DFT results

Calculations on In3Se4 [No. 215] with r²SCAN yield a K0 of 28 GPa.
With PET-OMat-S (machine-learned potential), we obtain for CrCo3 [Pm-3m] a G_VRH of 127.5 GPa, an aggregate Young's modulus Y (VRH) of 285.0 GPa, an elastic modulus C11 of 223.3 GPa, an elastic modulus C12 of 74.34 GPa, an elastic modulus C44 of 182.8 GPa and a Poisson's ratio from the Hill-averaged bulk and shear moduli of 0.117.
Calculations on Al2O3 (alumina) [No. 36] with SCAN+rVV10 yield a computed band gap of 4.82 eV. In the lab, Al2O3 (α, R-3c) shows a band gap of 8.8 eV (300 K).
With GGA-PBEsol, we obtain for a (001) slab of CaInNSr [No. 63] (d_slab = 9.9 Å) a surface energy σ of 0.66 J m-2.
With LDA, we obtain for the (0001) surface of Ir7Rh2 [P-31m] (13.2 Å film) a near-Fermi-level density of states (DOS, window half-width ≈ 0.2 eV) of 1.226 states/eV per atom.
Calculations on lead replacing zirconium in ZrTe (zirconium monotelluride) [No. 187] (1 of 18 replaced) with rev-vdW-DF2 (remark: doubtful: it includes the strain energy of another functional's geometry) yield a substitution energy of 2.98 eV.
With r²SCAN+D3(BJ), we obtain for a free-standing 2D crystal of MoSSe3W [No. 11] (4 ML) a computed band gap of 1.12 eV.
With LAK, we obtain for Hf substituting for Sc in rock-salt ScN [Fm-3m] (6.25% Hf) a near-Fermi-level density of states (DOS, window half-width ≈ 0.4 eV) of 0.075 states/eV per atom.
Calculations on Bi2Cs3Rb3 [No. 156] with r²SCAN yield a K0 of 9 GPa.
Calculations on AlAu2Ga3Mn2Rh4Ti4 [No. 42] with HSE06 yield a near-Fermi-level density of states (DOS, window half-width ≈ 0.4 eV) of 0.271 states/eV per atom and a Ti2MnRh2AuGa2–Ti2MnRh2AuAl2 mixing energy (P-4m2 endmembers as reference) of -0.578 meV atom⁻¹.
Calculations on cadmium replacing tantalum in B-tantalum pentoxide (1 of 8 replaced) with revPBE0 yield a computed max. energy gap near EF of 2.950 eV, a computed gap between the highest occupied and lowest unoccupied levels of 2.950 eV, a net μ_spin per cell of 3 μ_B and a maximum local spin moment of 1.124 μ_B. Measurements on undoped Ta2O5 (phase not stated) find a band gap of 4.0 eV.
With r²SCAN, we obtain for manganese replacing iridium in Ir2LaTa2 [No. 139] (1 of 10 replaced) a near-Fermi-level density of states (DOS, window half-width ≈ 0.4 eV) of 0.601 states/eV per atom.
With GGA-PBEsol, we obtain for aluminum replacing boron (site 2 of 2) in B3Ca4LuO10 [No. 8] (1 of 6 replaced) a substitution energy of 0.53 eV.
Calculations on a neutral Se vacancy (next to 6 La) in CaLa3Se4 [Pm-3m] (32-atom cell, from the pure elements) with GGA-PBEsol yield an E_form of 4.67 eV.
Calculations on chlorine replacing oxygen in F3K3MoO3 [No. 146] (1 of 12 replaced) with DD-RSH-CAM (remark: doubtful) yield a computed max. energy gap near EF of 6.178 eV.
Calculations on Hf2MoS8Sn [No. 12] with LAK yield a near-Fermi-level density of states (DOS, window half-width ≈ 0.4 eV) of 0.379 states/eV per atom.
With r²SCAN, we obtain for Ag2AlSe4Sr [No. 23] an E_form of -0.98 eV atom⁻¹.
With GGA-PBEsol, we obtain for the (11-20) surface of CdBiSb [P3m1] (12.8 Å film) a work function of 4.30 eV.
Calculations on bismuth replacing selenium in ZnGa2Se4 (zinc gallium selenide) [No. 111] (1 of 16 replaced) with LDA (remark: doubtful: it includes the strain energy of another functional's geometry) yield a substitution energy of 2.20 eV.
With r²SCAN+SOC, we obtain for a (001) slab of Ag3Au2Zn6 [No. 12] (d_slab = 10.0 Å) a computed band gap of 0.00 eV.
With r²SCAN, we obtain for the (100) surface of NdZnAsO [P4/nmm] (4.0 Å film) an electron affinity (EA) of 4.07 eV.
Calculations on InIr2W [No. 123] with HSE12 yield a computed band gap of 0.00 eV.
With LAK, we obtain for a (010) slab of Hf2MgO5 [No. 63] (d_slab = 10.3 Å) an ionization energy of 7.50 eV.
With MS-PBEl, we obtain for a neutral As interstitial in Pb4AsI5 [P-1] (30-atom cell, from the pure elements) (remark: doubtful: it includes the strain energy of another functional's geometry) an E_form of 1.20 eV.